compound & symmetry & system & theory & remark & result \\
\hline
diamond cubic Si & Fd-3m & selenium-nitrogen pair (Se_Si–N_Si), most stable geometry for each charge state & DFT-HSE06 & a charge isn't stable at this strain & transition level above the valence band top at -2% biaxial strain in the (001) plane in the most favourable orientation (+1/0) 0.897 eV; transition level above the valence band top at +2% biaxial strain in the (001) plane in the most favourable orientation (+1/0) 0.859 eV \\
zinc-blende GaAs & F-43m & Se on As's site next to a vacancy of Ga, in its lowest form at each charge & DFT-HSE06 & it may have changed its form & transition level above the valence band top at -2% biaxial strain in the (001) plane in the most favourable orientation (-1/-2) 0.479 eV \\